Q: What does MS2 give for a Cu-on-Ge substitution (site 1 of 2) in Pt₂Ge [P31m] (site fraction 1/9)?
A: The density of states within about 0.4 eV of the Fermi level is 0.425 states/eV per atom.

Task: estimate the rev-vdW-DF2 result for the (110) IrSr₂ surface [Fm-3m] (film thickness 12.6 Å).
Answer: density of states within about 0.2 eV of the Fermi level 0.916 states/eV per atom